First-principles data

Crystal & Symmetry & Functional & Remark & Static dielectric constant ε$_{0}$ \\
\hline
orthorhombic Na$_{2}$LiNb$_{3}$Rh$_{3}$In$_{3}$ & Imm2, orthorhombic & PBEsol & doubtful & 43 \\
tetragonal Rb$_{2}$SnBr$_{2}$Cl$_{4}$ & I4/mmm, tetragonal & r²SCAN & - & 7 \\
monoclinic Mg$_{2}$SiGeO$_{6}$ & Cm, monoclinic & PBEsol & doubtful & 10 \\
GaAl4As4Sb & I-4m2 & PBEsol & doubtful & 13 \\